Simulation summary

## CuPbF6 (P-31c)
r2SCAN meta-GGA results
E_f: -2.0 eV/atom

## CdHg₂MgSe₄ (Pmm2, No. 25)
HSE06 hybrid DFT results
E_f: -0.7 eV/atom